First-principles data

r²SCAN+rVV10 run on Hg2TeS in I-42d finished: mass per unit volume = 7.80 g cm⁻³, decomposition energy (negative if stable) = 35 meV atom⁻¹, E_coh per atom = 1.93 eV atom⁻¹, N(EF) = 0.00 per eV per atom
r²SCAN run on LiTi₃N₄(110) in Pm3̄m, cubic finished: surface energy per unit area = 1.54 J/m2